Computed values

## Mg(IO$_{3}$)$_{2}$ [P2$_{1}$]
DFT (PBE) results
mass per unit volume: 4.33 g/cc
decomposition energy ΔE$_{d}$ (compound minus competing phases): -133 meV atom⁻¹
cohesive energy per atom: 3.44 eV atom⁻¹

## KRu$_{2}$Sb$_{2}$ [I4/mmm]
r2SCAN meta-GGA results
mass per unit volume: 6.45 g/cc
cohesive energy per atom: 3.92 eV atom⁻¹
DOS(E$_{F}$): 0.581 per eV per atom

## Pd$_{2}$VGa [I4/mmm]
r2SCAN meta-GGA results
mass per unit volume: 9.53 g/cc
decomposition energy ΔE$_{d}$ (compound minus competing phases): 21 meV atom⁻¹
cohesive energy per atom: 4.40 eV atom⁻¹
DOS(E$_{F}$): 0.23 per eV per atom

## Ni7O8 [Cmmm]
r²SCAN+U results
mass per unit volume: 6.29 g/cc
decomposition energy ΔE$_{d}$ (compound minus competing phases): 51 meV atom⁻¹

## NiMn$_{2}$Cl$_{6}$ [C2/m]
DFT (PBE) results
mass per unit volume: 3.22 g/cc
decomposition energy ΔE$_{d}$ (compound minus competing phases): 28 meV atom⁻¹
cohesive energy per atom: 3.29 eV atom⁻¹

## CsPaSe3 [Pnma]
r²SCAN+rVV10 results
mass per unit volume: 5.81 g/cc
decomposition energy ΔE$_{d}$ (compound minus competing phases): 45 meV atom⁻¹
cohesive energy per atom: 4.74 eV atom⁻¹

## Tl4HgTe2Se [Iba2]
r²SCAN+rVV10 results
mass per unit volume: 8.97 g/cc
decomposition energy ΔE$_{d}$ (compound minus competing phases): 27 meV atom⁻¹
cohesive energy per atom: 2.54 eV atom⁻¹

## TlF$_{2}$ [P2$_{1}$/c]
r²SCAN+rVV10 results
mass per unit volume: 7.93 g/cc
cohesive energy per atom: 3.39 eV atom⁻¹

## IrCu$_{3}$Al$_{4}$ [Im$\bar{3}$m]
r2SCAN meta-GGA results
mass per unit volume: 7.79 g/cc
decomposition energy ΔE$_{d}$ (compound minus competing phases): 59 meV atom⁻¹
cohesive energy per atom: 4.57 eV atom⁻¹
DOS(E$_{F}$): 0.22 per eV per atom

## U$_{2}$AsN$_{2}$ [I4/mmm]
r2SCAN meta-GGA results
mass per unit volume: 11.11 g/cc
cohesive energy per atom: 6.22 eV atom⁻¹
DOS(E$_{F}$): 0.402 per eV per atom

## NiFeCr$_{4}$S$_{8}$ [P2/m]
r2SCAN meta-GGA results
mass per unit volume: 4.19 g/cc
decomposition energy ΔE$_{d}$ (compound minus competing phases): 25 meV atom⁻¹
cohesive energy per atom: 4.24 eV atom⁻¹

## Zn$_{2}$FeOCl$_{5}$ [Pmm2]
r²SCAN+U+rVV10 results
mass per unit volume: 3.32 g/cc
decomposition energy ΔE$_{d}$ (compound minus competing phases): 15 meV atom⁻¹